Calculated properties

Formula & Space group & System & Functional & Result \\
\hline
orthorhombic RaCe2EuO6 & Pmc2_1, orthorhombic & - & DFT (r2SCAN) & Ra 6d projected DOS at the Fermi level (states/eV per Ra atom) 0.022; Ce 5d projected DOS at the Fermi level (states/eV per Ce atom) 0.014; Ce 4f projected DOS at the Fermi level (states/eV per Ce atom) 3.56; Eu 5d projected DOS at the Fermi level (states/eV per Eu atom) 0.036; Eu 4f projected DOS at the Fermi level (states/eV per Eu atom) 3.63; O 2p projected DOS at the Fermi level (states/eV per O atom) 0.009 \\
tetragonal Au2GaAl3 & P-4m2, tetragonal & - & DFT (r2SCAN) & per-atom electron population of the occupied Au(5d) states 9.5; occupied Au 5d band center relative to the Fermi level -6.23 eV; per-atom electron population of the occupied Ga(4s) states 1.2; occupied Ga 4s band center relative to the Fermi level -6.77 eV; per-atom electron population of the occupied Ga(4p) states 2.3; occupied Ga 4p band center relative to the Fermi level -3.70 eV \\
orthorhombic WMnB & Pmma, orthorhombic & - & DFT (r2SCAN) & shear elastic modulus 190 GPa; Young's modulus (Y) 462 GPa; Poisson's ratio 0.22; crystal density 13 g/cc; K 273 GPa; A^U 0.16 \\
tetragonal BaCa4 & I4/m, tetragonal & - & DFT (r2SCAN) & average partial charge on barium by Bader partitioning 0.56 e; average partial charge on calcium by Bader partitioning -0.14 e \\
tetragonal RhPt & P4/mmm, tetragonal & - & DFT (r2SCAN) & per-atom electron population of the occupied Rh(4d) states 8.2; occupied Rh 4d band center relative to the Fermi level -2.82 eV; per-atom electron population of the occupied Pt(5d) states 8.8; occupied Pt 5d band center relative to the Fermi level -3.89 eV \\
hexagonal BaThN2 & P6_3/mmc, hexagonal & - & DFT (r2SCAN) & per-atom electron population of the occupied N(2p) states 4.2; occupied N 2p band center relative to the valence band maximum -1.47 eV \\
monoclinic RhBiP & P2_1/c, monoclinic & - & DFT (r2SCAN) & interband contribution to ε2 at 0.5 eV 23; interband contribution to ε2 at 0.75 eV 20; interband contribution to ε2 at 1 eV 20; interband contribution to ε2 at 1.25 eV 23; interband contribution to ε2 at 1.5 eV 23; interband contribution to ε2 at 2 eV 23 \\
tetragonal NaCdPSe4 & I-4, tetragonal & - & r²SCAN+rVV10 & zz component of the P electric-field-gradient tensor in its principal axis system 0.34 ×10²¹ V/m²; P quadrupolar asymmetry parameter ηQ 0.00; zz component of the Se electric-field-gradient tensor in its principal axis system 46.0 ×10²¹ V/m²; Se quadrupolar asymmetry parameter ηQ 0.36 \\
Tl3MnSe4 & I-43m & - & r²SCAN+rVV10 & abs(m_spin) on Mn (SOC) 2.60 μ_B; net spin moment μS from a spin-orbit calculation 2.00 μB per formula unit \\
monoclinic Ba7Ir6O19 & C2/m, monoclinic & - & hybrid DFT (HSE06) & calculated Eg (direct) 1.11 eV \\
Y3Ga2Sn3 & Cmcm & 119Sn Mössbauer spectrum & DFT (r2SCAN) & average isomer shift relative to CaSnO3 or SnO2 1.99 mm/s \\
triclinic Rb5Co2O4 & P-1, triclinic & - & DFT (r2SCAN) & b-axis electron effective mass 9.9 mₑ \\
monoclinic Th4Ge3N2 & C2/m, monoclinic & - & DFT (r2SCAN) & λ at the reflectance dip 510 nm; minimum reflectance of the dip 38 % \\
tetragonal V2WZn & P4/mmm, tetragonal & - & DFT (r2SCAN) & bulk modulus K 169 GPa \\
orthorhombic RbLaHgTe3 & Cmcm, orthorhombic & - & r²SCAN+rVV10 shifted to the HSE06 gap & n∞ 2.67; ε∞ 7.12; optical constant n at 589 nm 3.10; optical birefringence (λ → ∞) 0.161; birefringence Δn at 589 nm 0.264; photon energy at which the direct absorption coefficient reaches 1 μm⁻¹ 1.91 eV \\
tetragonal NaGdTe4 & P4/nbm, tetragonal & - & r²SCAN+rVV10 & mean Gd spin moment together with the spin it induces in its surroundings 7 μ_B \\